{"compound": "SiGe", "space_group": "No. 160", "system": "under biaxial strain of +2.4% in the (0001) plane", "method": "DFT (PBEsol)", "energy relative to the unstrained cell [meV/atom]": 14.04, "mean in-plane stress, positive in tension [GPa]": 4.214}
{"compound": "MgZn3O4", "space_group": "P3m1", "system": "-1% uniaxial strain along [0001]", "method": "PET-MAD-S 1.6 (machine-learned potential)", "energy relative to the unstrained cell [meV/atom]": 0.468, "uniaxial stress, positive in tension [GPa]": -1.256}
{"compound": "NaGa4", "space_group": "I4/mmm", "system": "-0.5% uniaxial strain along [001]", "method": "PET-OMat-S (machine-learned potential)", "energy relative to the unstrained cell [meV/atom]": 0.096, "uniaxial stress, positive in tension [GPa]": -0.304}
{"compound": "K3P", "space_group": "No. 194", "system": "shear strain of +3.6% between the [1-100] and [0001] directions", "method": "PET-MAD-S 1.6 (machine-learned potential)", "energy relative to the unstrained cell [meV/atom]": 1.093, "shear stress [GPa]": 0.252}
{"compound": "half-Heusler TiPtGe", "system": "under biaxial strain of -1% in the (111) plane", "method": "r2SCAN meta-GGA", "energy relative to the unstrained cell [meV/atom]": 3.462, "mean in-plane stress, positive in tension [GPa]": -3.201}
{"compound": "Cs2SnI6", "space_group": "No. 225", "system": "[001] axis strained uniaxially by +1%", "method": "DFT-LDA", "energy relative to the unstrained cell [meV/atom]": 0.064, "uniaxial stress, positive in tension [GPa]": 0.085}
{"compound": "Ba2ZrSnO6", "space_group": "No. 123", "system": "[110] axis strained uniaxially by -2%", "method": "rigid-ion Morse (force field)", "energy relative to the unstrained cell [meV/atom]": 5.219, "uniaxial stress, positive in tension [GPa]": -5.981}
{"compound": "Li2BeSiO4", "space_group": "No. 7", "system": "[010] axis strained uniaxially by +2.25%", "method": "CHGNet 0.3.0+D3(BJ) (machine-learned potential)", "energy relative to the unstrained cell [meV/atom]": 1.626, "uniaxial stress, positive in tension [GPa]": 2.626}
{"compound": "Hf2ZrSi3N8", "space_group": "No. 1", "system": "under biaxial strain of +1% in the (010) plane", "method": "MACE-MPA-0+D3(BJ) (machine-learned potential)", "energy relative to the unstrained cell [meV/atom]": 2.058, "mean in-plane stress, positive in tension [GPa]": 2.835}
{"compound": "Hf2ZrTiSe8", "space_group": "P-3m1", "system": "+2.4% biaxial strain in the (0001) plane", "method": "optB88-vdW", "energy relative to the unstrained cell [meV/atom]": 11.39, "mean in-plane stress, positive in tension [GPa]": 2.872}
{"compound": "Mo6SnS8", "space_group": "R-3", "system": "+1.6% biaxial strain in the (10-10) plane", "method": "SevenNet-0 (machine-learned potential)", "energy relative to the unstrained cell [meV/atom]": 2.973, "mean in-plane stress, positive in tension [GPa]": 1.542}
{"compound": "CuAu-ordered GaAlAs2", "system": "+2% biaxial strain parallel to (001), zero out-of-plane strain", "method": "GFN1-xTB (tight binding)", "energy relative to the unstrained cell [meV/atom]": 7.280, "mean in-plane stress, positive in tension [GPa]": 2.311}
{"compound": "SnGeO4", "space_group": "No. 13", "system": "+2% biaxial strain parallel to (001), zero out-of-plane strain", "method": "PET-MAD-S 1.6 (machine-learned potential)", "energy relative to the unstrained cell [meV/atom]": 12.42, "mean in-plane stress, positive in tension [GPa]": 8.994}
{"compound": "CsRbCl2", "space_group": "No. 123", "system": "under biaxial strain of -1% in the (001) plane", "method": "DFT (PBE)", "energy relative to the unstrained cell [meV/atom]": 1.071, "mean in-plane stress, positive in tension [GPa]": -0.406}
{"compound": "Mo2Fe", "space_group": "No. 69", "system": "uniaxially strained by +3% along [001], zero transverse strain", "method": "PET-OMat-S (machine-learned potential)", "energy relative to the unstrained cell [meV/atom]": 10.18, "uniaxial stress, positive in tension [GPa]": 7.679}
{"compound": "Sn5O6", "space_group": "No. 14", "system": "uniaxially strained by +3.6% along [001], zero transverse strain", "method": "rev-vdW-DF2", "energy relative to the unstrained cell [meV/atom]": 6.024, "uniaxial stress, positive in tension [GPa]": 3.217}
{"compound": "H3TeCCl3", "space_group": "No. 14", "system": "uniaxially strained by +2% along [010], zero transverse strain", "method": "PET-MAD-S 1.6+D3(BJ) (machine-learned potential)", "energy relative to the unstrained cell [meV/atom]": 0.289, "uniaxial stress, positive in tension [GPa]": 0.196}
{"compound": "K2BaSi4", "space_group": "No. 46", "system": "[010] axis strained uniaxially by +0.8%", "method": "DFT (PBE)", "energy relative to the unstrained cell [meV/atom]": 0.130, "uniaxial stress, positive in tension [GPa]": 0.167}
{"compound": "paraelectric LiNbO3", "system": "under biaxial strain of +1.5% in the (0001) plane", "method": "SevenNet-0 (machine-learned potential)", "energy relative to the unstrained cell [meV/atom]": 3.441, "mean in-plane stress, positive in tension [GPa]": 3.220}
{"compound": "Zn2Cd4SeTe5", "space_group": "No. 25", "system": "under biaxial strain of +0.8% in the (010) plane", "method": "SevenNet-0+D3(BJ) (machine-learned potential)", "energy relative to the unstrained cell [meV/atom]": 0.711, "mean in-plane stress, positive in tension [GPa]": 0.458}
{"compound": "24R-SiC", "space_group": "R3m", "system": "+2.4% biaxial strain in the (10-10) plane", "method": "DFT (PBE)", "energy relative to the unstrained cell [meV/atom]": 19.14, "mean in-plane stress, positive in tension [GPa]": 11.77}
{"compound": "SrRuO3", "space_group": "No. 74", "system": "under biaxial strain of -0.75% in the (001) plane", "method": "PET-OMat-S (machine-learned potential)", "energy relative to the unstrained cell [meV/atom]": 1.152, "mean in-plane stress, positive in tension [GPa]": -1.967}
{"compound": "Li2PdO2", "space_group": "Immm", "system": "+3% biaxial strain in the (100) plane, other dimensions held", "method": "RPBE", "energy relative to the unstrained cell [meV/atom]": 10.10, "mean in-plane stress, positive in tension [GPa]": 4.486}
{"compound": "ReO3-type WO3", "system": "uniaxially strained by +1.6% along [001], zero transverse strain", "method": "WC", "energy relative to the unstrained cell [meV/atom]": 6.974, "uniaxial stress, positive in tension [GPa]": 9.748}
{"compound": "InAlN2", "space_group": "No. 156", "system": "under biaxial strain of -1% in the (0001) plane", "method": "revPBE", "energy relative to the unstrained cell [meV/atom]": 2.429, "mean in-plane stress, positive in tension [GPa]": -2.886}
{"compound": "Ge2Sb2Te5", "space_group": "No. 8", "system": "uniaxially strained by +3% along [001], zero transverse strain", "method": "MACE-MPA-0 (machine-learned potential)", "energy relative to the unstrained cell [meV/atom]": 3.919, "uniaxial stress, positive in tension [GPa]": 1.251}
{"compound": "In3GaN4", "space_group": "No. 156", "system": "under biaxial strain of +1% in the (0001) plane", "method": "DFT (PBEsol)", "energy relative to the unstrained cell [meV/atom]": 2.208, "mean in-plane stress, positive in tension [GPa]": 2.564}
{"compound": "kesterite Cu2ZnSnSe4", "space_group": "I-4", "system": "-2.25% biaxial strain in the (001) plane", "method": "RPBE+D3", "energy relative to the unstrained cell [meV/atom]": 4.715, "mean in-plane stress, positive in tension [GPa]": -1.505}
{"compound": "Cd2SSe", "space_group": "No. 160", "system": "under biaxial strain of -1% in the (0001) plane", "method": "Stillinger-Weber (force field)", "energy relative to the unstrained cell [meV/atom]": 2.089, "mean in-plane stress, positive in tension [GPa]": -1.293}
{"compound": "cubic spinel ZnIn2O4", "system": "[110] axis strained uniaxially by -2%", "method": "PET-OMAD-S (machine-learned potential)", "energy relative to the unstrained cell [meV/atom]": 2.466, "uniaxial stress, positive in tension [GPa]": -3.228}
{"compound": "CrN", "space_group": "No. 139", "system": "shear strain of +1.5% between the [110] and [001] directions", "method": "PET-OMat-S (machine-learned potential)", "energy relative to the unstrained cell [meV/atom]": 0.620, "shear stress [GPa]": 1.587}
{"compound": "Na3CuO3", "space_group": "No. 136", "system": "under biaxial strain of +1.5% in the (110) plane", "method": "SevenNet-0 (machine-learned potential)", "energy relative to the unstrained cell [meV/atom]": 2.058, "mean in-plane stress, positive in tension [GPa]": 1.557}